Crystal; Case; Theory; Remark; Result
amorphous Si3N4 surface with 4.3 NH2 nm⁻² and 4.3 NH nm⁻²; reaction N-H* + NiCp2 → N-Ni(C5H5)* + CpH (NiCp2 = bis(cyclopentadienyl)nickel), 1.16 nm² supercell; optB88-vdW//r2SCAN+rVV10; "r2SCAN+rVV10 missed its lab check on barriers; a lower path may exist; a spin crossing wasn't calculated; its edge-sharing tetrahedra may be unusually reactive; one patch of a glass that a learned potential made; the slab has a lower form"; "reaction barrier from the adsorbed state 1.15 eV; transition-state energy relative to the separated reactants 0.33 eV"
amorphous-like RuO2 layer on Ru(0001) with 3.8 surface OH per nm² (modelling Ru's native oxide); "reaction [C4H11O3P]* + Ru(tmm)(CO)3 → [C4H11O3P]Ru(tmm)(CO)2* + CO (Ru(tmm)(CO)3 = tricarbonyl(trimethylenemethane)ruthenium) at a full inhibitor layer of butylphosphonic acid (bound by BuPO3H2 + OH* → PC4H10O3* + H2O; 3.8 per nm²), less one molecule per cell,, surface cell area 1.57 nm², p = 10 Pa"; transition-state theory on rev-vdW-DF2//r2SCAN+rVV10; "not checked against measurements; an unconfirmed saddle; its electronic state is in doubt; one patch of a glass that a learned potential made; the reference layer relaxed to a lower form; with estimated vibrations"; "Arrhenius activation energy referenced to the adsorbed state at 250 °C 1.83 eV; common logarithm of the forward reaction rate coefficient (per second, from the adsorbed state) at 250 °C -5.2; log10 of the reverse rate constant in s⁻¹ at 250 °C 8.3; log10 of the reaction probability per surface collision at 250 °C -19.0"
OH-functionalized 4H-SiC(0001) with one group on each top-layer Si atom; reaction Mo(PhEt)2 → Mo(PhEt)* + PhEt (Mo(PhEt)2 = bis(ethylbenzene)molybdenum), surface cell area 0.98 nm², p = 10 Pa; transition-state theory on HSE06-D3(BJ)//r2SCAN+rVV10; "r2SCAN+rVV10 missed its lab check on sticking probabilities; a lower path may exist; crowded by its periodic images; on the hexagonally stacked one of this polytype's two terraces; the path was followed in a higher electronic state; the saddle covers only part of the step; the saddle may be that of another motion"; log10 of the reaction probability per surface collision at 250 °C -19.2
bare cubic-phase TaN(100) with a distortion; "reaction Mo(cht)(CO)3 → C10H7MoO3* + H* (by C-H scission, on the surface's metal atoms; Mo(cht)(CO)3 = tricarbonyl(cycloheptatriene)molybdenum), 1.54 nm² supercell"; r2SCAN+rVV10; "a structure isn't fully relaxed; the ideal slab's distortion is peculiar to this cell"; "d_TS(C–H) of the bond cleaved in the reaction 1.62 Å; lower bound on the imaginary frequency of the transition state 806 cm-1; ZPE(TS) − ZPE(separated reactants) -0.19 eV"
H-terminated Ge(100)-(2×1), one H per surface dimer atom; reaction Ge-H* + PH2(tBu) → Ge-tBu* + PH3 (PH2(tBu) = (tert-butyl)phosphine), 1.28 nm² supercell; ωB97M-V//r2SCAN+rVV10; not checked against measurements; reaction energy including product desorption, relative to the separated reactants -0.40 eV
clean TiN(100); "(cyclopentadienyl)indium adsorbed on a full inhibitor layer of aniline (bound by aniline → C6H6N* + ½ H2; 4.5 per nm²), less one molecule per cell,, 1.78 nm² supercell"; r2SCAN+rVV10; "not checked against measurements; its electronic state is in doubt"; E_ads of the molecule (negative = bound) -0.52 eV
wurtzite ZnO(0001) surface hydroxylated with 5.6 OH/nm² at bridging sites; "tricarbonyl(trimethylenemethane)ruthenium adsorbed on a full inhibitor layer of (dimethylamino)trimethylsilane (bound by SiMe3(NMe2) + H* → SiC3H9* + C2H7N; 2.8 per nm²), less one molecule per cell,, 1.44 nm² supercell"; transition-state theory on r2SCAN+rVV10; "not checked against measurements; the polar slab has an unscreened field; with estimated vibrations"; "Arrhenius desorption activation energy of the intact molecule at 250 °C 0.74 eV; log10 of the pre-exponential factor for molecular desorption in s⁻¹ at 250 °C 17.6; log10 of the molecular desorption rate constant in s⁻¹ at 150 °C 8.7; log10 of the molecular desorption rate constant in s⁻¹ at 250 °C 10.4; log10 of the molecular desorption rate constant in s⁻¹ at 350 °C 11.5"
H/Si0.5Ge0.5(100)-(2×1) (two H per dimer, one on each atom); reaction Ge-H* + MoOCl4 → Ge-MoOCl3* + HCl, surface cell area 1.22 nm², p = 10 Pa; transition-state theory on r2SCAN+rVV10; "this method missed its lab check on sticking probabilities; an electron probably moves on adsorption; one random arrangement of the alloy; with estimated vibrations"; "Arrhenius activation energy referenced to the adsorbed state at 250 °C 0.89 eV; log10 of the pre-exponential factor for the reaction from the adsorbed state in s⁻¹ at 250 °C 13.1; common logarithm of the forward reaction rate coefficient (per second, from the adsorbed state) at 250 °C 4.5"
clean Ru(0001); "RuO4 adsorbed on a full inhibitor layer of 1-octanethiol (bound by OctSH → C8H17S* + ½ H2; 5.7 per nm²), less one molecule per cell,, 1.57 nm² supercell"; transition-state theory on rev-vdW-DF2//r2SCAN+rVV10; "not checked against measurements; its electronic state is in doubt; the reference layer relaxed to a lower form; with estimated vibrations"; "Arrhenius desorption activation energy of the intact molecule at 250 °C 3.69 eV; log10 of the molecular desorption rate constant in s⁻¹ at 150 °C -26.2; log10 of the molecular desorption rate constant in s⁻¹ at 250 °C -17.8; log10 of the molecular desorption rate constant in s⁻¹ at 350 °C -12.1"
a-HfO2 at 6.7 OH nm⁻² with surface-bound O-Ru(C6H6)(chd·H)* from the Ru(C6H6)(chd) + O-H* step that moves H onto chd; reaction Ru(C6H6)(chd·H)* + H2 → Ru(chd·H)(H2)* + C6H6 (with the co-reactant's H-H bond parted), 1.19 nm² supercell; HSE06-D3(BJ)//r2SCAN+rVV10; "not checked against measurements; a lower path may exist; a structure isn't fully relaxed; one patch of a glass that a learned potential made; the saddle may be that of another motion"; "reaction barrier from the adsorbed state 1.42 eV; transition-state energy relative to the separated reactants 1.27 eV"
clean W(110); "reaction C11H26NSi* + H2O → C11H27NOSi + H* at a full inhibitor layer of (dimethylamino)dimethyl(octyl)silane (bound by SiMe2(nOct)(NMe2) → SiC11H26N* + CH3*; 1.3 per nm²), 1.48 nm² supercell"; rev-vdW-DF2//r2SCAN+rVV10; "r2SCAN+rVV10 missed its lab check on layers' densities and losses; the reference surface relaxed to a lower form"; "reaction energy before product desorption, relative to the separated reactants -0.83 eV; reaction energy including product desorption, relative to the separated reactants 0.98 eV; product desorption energy 1.81 eV"
amorphous Ta2O5 with 4.7 OH/nm² after CpRu(CO)2Et reacts as O-H* + RuCpEt(CO)2 → O-Ru(C5H5)(CO)2* + C2H6; H2 adsorbed, surface cell area 1.27 nm², p = 10 Pa; transition-state theory on optB88-vdW//r2SCAN+rVV10; "not checked against measurements; one patch of a glass that a learned potential made; the slab has a lower form"; log10(θ) at adsorption-desorption equilibrium for the intact molecule, 250 °C, reactions ignored -7.7
clean Mo(110); "reaction MoO2Cl2 → MoO2Cl* + Cl* at a full inhibitor layer of hexanethiol (bound by HexSH → C6H13S* + ½ H2; 5.9 per nm²), less one molecule per cell,, 1.54 nm² supercell"; r2SCAN+rVV10; "not checked against measurements; the inhibitors move aside, over an unknown barrier; the reference layer relaxed to a lower form; the top may be a constrained point on the way into the layer"; transition-state energy relative to the separated reactants -0.20 eV
clean Cu(111); "TiBr4 adsorbed on a full inhibitor layer of aniline (bound by aniline → C6H6N* + ½ H2; 5.4 per nm²), less one molecule per cell,, 1.48 nm² supercell"; rev-vdW-DF2//r2SCAN+rVV10; not checked against measurements; E_ads of the molecule (negative = bound) -0.40 eV
methylated amorphous SiO2 (a model of SiOCH), with 2.8 Si-CH3 and 1.4 OH per nm²; "reaction [C9H17N2]* + Ru(tmm)(CO)3 → [C9H17N2]Ru(tmm)(CO)2* + CO (Ru(tmm)(CO)3 = tricarbonyl(trimethylenemethane)ruthenium) at a full inhibitor layer of 1,3-diisopropylimidazol-2-ylidene (bound by IiPr + H* → C9H17N2*; 0.7 per nm²), 1.45 nm² cell"; optB88-vdW//r2SCAN+rVV10; "not checked against measurements; a higher saddle may lie on the way; from a constrained structure, not a true saddle; one patch of a glass that a learned potential made; the slab may have a lower form"; "transition-state energy relative to the separated reactants 1.83 eV; reaction barrier from the adsorbed state 2.59 eV"
amorphous WO3 with 4.1 OH per nm² (a model of tungsten's native oxide), carrying the product of O-H* + Mo(NMe2)4 → O-Mo(NMe2)3* + HNMe2; reaction Mo(NMe2)3* + H2 → MoH(NMe2)2* + HNMe2, 1.46 nm² cell; r2SCAN+rVV10; "one patch of a glass that a learned potential made; the precursor's own reaction is doubtful"; "Bader charge of the reacting Mo atom at the transition state 2.01 e; Bader charge of the reacting N atom at the transition state -1.18 e"
amorphous MoO3 slab with a surface OH density of 4.1 per nm², modeling the native oxide on molybdenum; "reaction C4H9S* + H2O → BuSH + OH* at a full inhibitor layer of butanethiol (bound by BuSH + OH* → C4H9S* + H2O; 4.1 per nm²), 1.46 nm² supercell"; rev-vdW-DF2//r2SCAN+rVV10; "r2SCAN+rVV10 missed its lab check on layers' densities and losses; one patch of a glass that a learned potential made"; reaction energy including product desorption, relative to the separated reactants 0.27 eV
clean NiAl(110); MoOCl4 adsorbed, 0.92 nm² supercell; r2SCAN+rVV10; not checked against measurements; E_ads of the molecule (negative = bound) -3.22 eV
bare Pt(111); "reaction MoO2Cl2 → MoO2Cl* + Cl* at a full inhibitor layer of pyridine (bound by pyridine → C5H4N* + ½ H2; 4.2 per nm²), less one molecule per cell,, 1.67 nm² cell, gas at 10 Pa"; transition-state theory on r2SCAN+rVV10; "not checked against measurements; with estimated vibrations"; "Arrhenius activation energy referenced to the adsorbed state at 400 °C 0.10 eV; log10 of the pre-exponential factor for the reaction from the adsorbed state in s⁻¹ at 400 °C 13.2; common logarithm of the forward reaction rate coefficient (per second, from the adsorbed state) at 400 °C 12.5; log10 of the reverse rate constant in s⁻¹ at 400 °C 11.2; lg(r_f / s⁻¹) per site, reverse reaction excluded, T = 400 °C 4.2"
GaN(0001) surface terminated by OH on three quarters of the top Ga and by H2O on the remaining quarter; full inhibitor layer of butanethiol (bound by BuSH + OH* → C4H9S* + H2O), supercell area 1.05 nm², surface density 2.9 molecules per nm²; r2SCAN+rVV10; "another form might fill its gaps; the slab has a lower form; this layer may not form"; "slab highest occupied molecular orbital (HOMO) energy, E − E_vac -4.87 eV; lowest unoccupied level of the slab relative to vacuum -2.96 eV"
a-Al2O3 with a surface OH coverage of 7.2 per nm²; "reaction Mo(CO)6 → Mo(CO)5* + CO at a full inhibitor layer of trimethoxy(phenyl)silane (bound by SiPh(OMe)3 + H* → SiC8H11O2* + CH4O; 1.8 per nm²), 1.11 nm² supercell"; ωB97M-V//r2SCAN+rVV10; "not checked against measurements; one patch of a glass that a learned potential made; the slab has a lower form"; "transition-state energy relative to the separated reactants 1.11 eV; reaction barrier from the adsorbed state 1.83 eV; reaction energy before product desorption, relative to the separated reactants 1.03 eV; reaction energy including product desorption, relative to the separated reactants 0.62 eV"
bare C54 TiSi2(001) surface; "tetrakis(dimethylamido)hafnium adsorbed on a full inhibitor layer of 3-hexyne (bound by hexyne → C6H9* + H*; 2.6 per nm²), less one molecule per cell,, surface cell area 1.57 nm², p = 10 Pa"; transition-state theory on rev-vdW-DF2//r2SCAN+rVV10; "not checked against measurements; the slab has a lower form; with estimated vibrations"; log10(θ) at adsorption-desorption equilibrium for the intact molecule, 250 °C, reactions ignored -3.8
hydroxylated hexagonal La2O3(0001) slab with a surface OH concentration of 10.0 nm⁻²; "reaction Ru(tmm)(CO)3 → Ru(tmm)(CO)2* + CO (Ru(tmm)(CO)3 = tricarbonyl(trimethylenemethane)ruthenium) at a full inhibitor layer of aniline (bound by aniline + OH* → C6H6N* + H2O; 3.3 per nm²), surface cell area 1.20 nm², p = 10 Pa"; transition-state theory on ωB97M-V//r2SCAN+rVV10; "not checked against measurements; from a constrained structure, not a true saddle; the final products' energy is unknown; the slab has a lower form; the surface has many forms, and lower ones may exist; with estimated vibrations"; "log10 of the site-normalised net rate (s⁻¹) at 150 °C, parallel reactions not considered -38.0; log10 of the site-normalised net rate (s⁻¹) at 250 °C, parallel reactions not considered -31.0; log10 of the site-normalised net rate (s⁻¹) at 350 °C, parallel reactions not considered -26.2"
AlN(0001), with NH2 on three in four of the top Al atoms and NH3 on the rest, carrying the product of N-H* + Ru(dmpd)2 → N-Ru(dmpd)* + Hdmpd; reaction Ru(dmpd)* + H2 → RuH* + Hdmpd, 1.00 nm² supercell; rev-vdW-DF2//r2SCAN+rVV10; "not checked against measurements; the polar slab has an unscreened field; the precursor's own reaction is doubtful; the reference surface relaxed to a lower form; the saddle may be that of another motion"; "reaction barrier from the adsorbed state 1.45 eV; transition-state energy relative to the separated reactants 1.37 eV"